amorphous InGaZnO4 (cooled at 3 K/ps), O atom (bonded to 1 In and 2 Ga; 2.71 Å from the defect) at interstitial H (charge -1; as H on metal; nearest metals In at 1.8 Å, Ga at 2.1 Å, Ga at 2.6 Å, Ga at 2.8 Å and Ga at 2.8 Å) | HSE06 on r²SCAN geometries (remark: such values missed their lab check; a learned potential made the glass; usually not the lowest form at this charge; includes a lasting rearrangement of the glass) | C_Q (e²qQ/h) of ¹⁷O 5.48 MHz